Computed values

Calculations on BeHgGe2P4 (space group I-4) with HSE yield a formation energy from the elements of -0.15 eV atom⁻¹.
With DFT-LDA, we obtain for orthorhombic NbHf3C4 (niobium hafnium carbide) (space group #47) (remark: doubtful: it includes the strain energy of another functional's geometry) a formation energy from the elements of -0.98 eV atom⁻¹.
Calculations on tetragonal Mg-Ru-Ag compound Mg3Ru2Ag (space group #123) with AM05 yield a formation energy from the elements of 0.15 eV atom⁻¹.
Calculations on rhombohedral SrSnS2 (strontium tin sulfide) (space group #166) with GGA-PBEsol yield a formation energy from the elements of -1.28 eV atom⁻¹.
With DFT-LDA, we obtain for tetragonal Hg2AgAlS4 (mercury silver aluminum sulfide) (space group #121) a formation energy from the elements of -0.56 eV atom⁻¹.
With rSCAN, we obtain for monoclinic Ag2BeIBr3 (space group #8) (remark: doubtful: it includes the strain energy of another functional's geometry) a formation energy from the elements of -0.78 eV atom⁻¹.
Calculations on tetragonal YRh2PtB (yttrium rhodium platinum boride) (space group #123) with HSE yield a formation energy from the elements of -1.06 eV atom⁻¹.
With DFT-LDA, we obtain for Ga2B2AsBi3 (space group C2) (remark: doubtful: it includes the strain energy of another functional's geometry) a formation energy from the elements of 0.36 eV atom⁻¹.
With AM05, we obtain for tetragonal LaCo2Sn2B (lanthanum cobalt tin boride) (space group #123) (remark: doubtful: it includes the strain energy of another functional's geometry) a formation energy from the elements of -0.31 eV atom⁻¹.
Calculations on rhombohedral Sb2Ga2Al3As7 (space group #160) with DFT-LDA (remark: doubtful: it includes the strain energy of another functional's geometry) yield a formation energy from the elements of -0.11 eV atom⁻¹.
Calculations on tetragonal PdCuSi2 (palladium copper silicide) (space group #123) with HSE (remark: doubtful: it includes the strain energy of another functional's geometry) yield a formation energy from the elements of -0.04 eV atom⁻¹.
With AM05, we obtain for triclinic SnCdAgCuS2Se2 (space group #1) a formation energy from the elements of -0.34 eV atom⁻¹.
With MACE-MPA-0 (machine-learned potential), we obtain for orthorhombic Y-Sc-Ni-Al compound YScNi2Al4 (space group #38) a formation energy from the elements of -0.64 eV atom⁻¹.
With DFT-LDA, we obtain for tetragonal Hf-Zr-Sn compound HfZrSn (space group #129) (remark: doubtful: it includes the strain energy of another functional's geometry) a formation energy from the elements of -0.46 eV atom⁻¹.
Calculations on BeAl2Te2Se2 (space group P1) with r²SCAN yield a formation energy from the elements of -0.74 eV atom⁻¹.
Calculations on monoclinic Ge2SSeTe2 (space group #6) with MS-B86bl (remark: doubtful: it includes the strain energy of another functional's geometry) yield a formation energy from the elements of -0.03 eV atom⁻¹.